DFT results

| Compound | Case | Theory | Remark | Ground-state partial charge on O from Bader analysis [e] |
|---|---|---|---|---|
| fluorinated monoclinic HfO2(001), with 7.6 bridging F per nm² | surface O atom (bonded to 2 Hf, and to O of the adsorbate; level with the adsorbate-free surface's top heavy atom) beside adsorbed atomic O, coverage 0.95 per nm² | r2SCAN on r2SCAN+rVV10 geometries | one of several forms of this termination; the surface is metastable, as it has a lower form | -0.63 |